Simulation summary

Calculations on CaCdGa3 (I-4m2, tetragonal) with PBEsol yield a volume of 20 Å³/atom.